| crystal | symmetry | theory | result |
|---|---|---|---|
| hexagonal NiCuO₂ | P6₃/mmc | r2SCAN+U | electrons per atom (filled shells, Cu 3d) 9.5; band centre from the Fermi level (filled shells, Cu 3d) -3.02 eV; electrons per atom (filled shells, Ni 3d) 8.1; band centre from the Fermi level (filled shells, Ni 3d) -3.45 eV; electrons per atom (filled shells, O 2p) 5.1; band centre from the Fermi level (filled shells, O 2p) -4.18 eV |
| monoclinic CdN₂H₆I₂ | C2/m | r2SCAN+rVV10 | electrons per atom (filled shells, Cd 4d) 10; band centre from the valence band top (filled shells, Cd 4d) -7.31 eV; electrons per atom (filled shells, N 2p) 4.4; band centre from the valence band top (filled shells, N 2p) -5.82 eV; electrons per atom (filled shells, H 1s) 0.5; band centre from the valence band top (filled shells, H 1s) -6.99 eV |
| monoclinic Hg₇P₆Br₄ | P2₁/c | r2SCAN | electrons per atom (filled shells, Hg 5d) 9.9; band centre from the valence band top (filled shells, Hg 5d) -6.49 eV; electrons per atom (filled shells, P 3p) 3.8; electrons per atom (filled shells, Br 4p) 5.7; band centre from the valence band top (filled shells, Br 4p) -1.55 eV |
| Hf2CoIrBi2 | Pm | r2SCAN | electrons per atom (filled shells, Hf 5d) 3.0; band centre from the valence band top (filled shells, Hf 5d) -2.33 eV; electrons per atom (filled shells, Co 3d) 8.1; band centre from the valence band top (filled shells, Co 3d) -1.39 eV; electrons per atom (filled shells, Ir 5d) 8.1; band centre from the valence band top (filled shells, Ir 5d) -2.93 eV |
| monoclinic Cu₃RuLa₂ | Cm | r2SCAN | electrons per atom (filled shells, La 5d) 2.3; band centre from the Fermi level (filled shells, La 5d) -2.31 eV; electrons per atom (filled shells, La 4f) 0.2; band centre from the Fermi level (filled shells, La 4f) -1.67 eV; electrons per atom (filled shells, Ru 4d) 7.6; band centre from the Fermi level (filled shells, Ru 4d) -1.61 eV |
| orthorhombic ZnPd₃ | Pmmn | r2SCAN | electrons per atom (filled shells, Pd 4d) 9.5; band centre from the Fermi level (filled shells, Pd 4d) -2.56 eV; electrons per atom (filled shells, Zn 3d) 10; band centre from the Fermi level (filled shells, Zn 3d) -7.00 eV |
| triclinic La₅SrF₁₇ | P1 | r2SCAN | electrons per atom (filled shells, La 5d) 0.9; band centre from the valence band top (filled shells, La 5d) -2.10 eV; electrons per atom (filled shells, La 4f) 0.2; band centre from the valence band top (filled shells, La 4f) -1.31 eV; electrons per atom (filled shells, F 2p) 5.5; band centre from the valence band top (filled shells, F 2p) -1.25 eV |
| Al2(B3O7)(OH) | Pnma | r2SCAN | electrons per atom (filled shells, O 2p) 5.0; band centre from the valence band top (filled shells, O 2p) -2.59 eV |
| monoclinic VZr₄Se₈ | C2/m | r2SCAN | electrons per atom (filled shells, Zr 4d) 2.8; electrons per atom (filled shells, V 3d) 3.8; band centre from the Fermi level (filled shells, V 3d) -1.85 eV; electrons per atom (filled shells, Se 4p) 4.5; band centre from the Fermi level (filled shells, Se 4p) -3.70 eV |
| trigonal Ti₄CSb₂P | P3̄m1 | r2SCAN | electrons per atom (filled shells, Sb 5p) 3.6; band centre from the Fermi level (filled shells, Sb 5p) -3.36 eV; electrons per atom (filled shells, P 3p) 3.8; band centre from the Fermi level (filled shells, P 3p) -4.27 eV |
| Nb6Pd5Au | Immm | r2SCAN | electrons per atom (filled shells, Nb 4d) 4.2; band centre from the Fermi level (filled shells, Nb 4d) -2.21 eV; electrons per atom (filled shells, Pd 4d) 9.1; band centre from the Fermi level (filled shells, Pd 4d) -3.69 eV; electrons per atom (filled shells, Au 5d) 9.5; band centre from the Fermi level (filled shells, Au 5d) -5.53 eV |
| trigonal CsSbTeO₆ | P312 | r2SCAN | electrons per atom (filled shells, Cs 5p) 6.0; band centre from the valence band top (filled shells, Cs 5p) -5.02 eV; electrons per atom (filled shells, Sb 5s) 0.7; band centre from the valence band top (filled shells, Sb 5s) -7.49 eV; electrons per atom (filled shells, Sb 5p) 1.1; band centre from the valence band top (filled shells, Sb 5p) -3.96 eV |